Nb3IrNi2 (space group P4/mmm) | SOGGA | volume: 14.3 Å³ per atom
AgGa₃As₂Se₂ (space group P4̄m2), +2.4% (110) biaxial strain | PBEsol | volume: 24.0 Å³ per atom
Y₂AuO₂ (space group I4/mmm) | r²SCAN+D3(BJ) | volume: 17.5 Å³ per atom
ZrVAs (space group I4/mmm) | r2SCAN | volume: 16.6 Å³ per atom
LuScTe₂BrCl (space group Pmm2) | HSE06+D3 | volume: 31.9 Å³ per atom
HgZn₃S₄ (space group Cm), P = 1.5 GPa | r²SCAN+D3(BJ)-ATM | volume: 20.4 Å³ per atom
NaAg₃ZrSe₄ (space group P4̄3m) | r2SCAN | volume: 28.0 Å³ per atom
K₂AcLaSe₄ (space group P2/m) | PBEsol | volume: 32.4 Å³ per atom